First-principles data

According to DFT-PBE, ReRu3 (space group P63/mmc) has a density of states within about 0.2 eV of the Fermi level of 0.673 states/eV per atom.

According to DFT-r2SCAN, KCu4In6 (space group #187) (in the KAu4In6 lattice) has a computed band gap of 0.00 eV.

According to r2SCAN+D3(BJ), TaNbW2S8 (space group #1) has a volume of 18.7 Å³/atom.

At the rev-vdW-DF2 level, GeBiSb3Se7 (space group #156) shows a volume of 26.7 Å³/atom.

According to MACE-MPA-0 (machine-learned potential), InGaAl2S6 (space group #8) has an energy of formation of -0.80 eV/atom.

At the MACE-MPA-0 (machine-learned potential) level, lanthanum lutetium oxide (LaLuO3) (space group #167) (remark: without LO-TO splitting) shows a top optical phonon of 633 cm-1.

According to PET-OMat-S+D3(BJ) (machine-learned potential), In2Te5 (space group I4/m) (remark: without LO-TO splitting) has a top optical phonon of 187 cm-1.

When CdSnO3 (perovskite) is measured, the band gap is 3.0 eV. According to PBE0@PBE, CdSnO3 (space group Cm) has a computed band gap of 2.36 eV.

Experimentally, AuZn (Pm-3m) has a formation enthalpy of -46.1 kJ/mol (298 K). According to AM05, AuZn (space group #166) has an energy of formation of -0.14 eV/atom.

According to DFT-PBEsol, BaSnTe2 (space group R-3m) (remark: without LO-TO splitting) has a top optical phonon of 117 cm-1.

According to DFT-r2SCAN, Pd8Pb3Si (space group #187) (at 12 GPa) has a lattice constant a of 4.448 Å, a lattice constant c of 11.22 Å, a density of 12.96 g/cm³, a mean distance to the nearest neighbour of 2.581 Å, a shortest distance from Pb to its first shell of neighbours of 2.568 Å and a longest distance from Pb to its first shell of neighbours of 3.003 Å.

At the DFT-PBE level, AlGaN2 (space group #123) (ε_[110] = +0.5%, uniaxial) shows a computed band gap of 1.14 eV.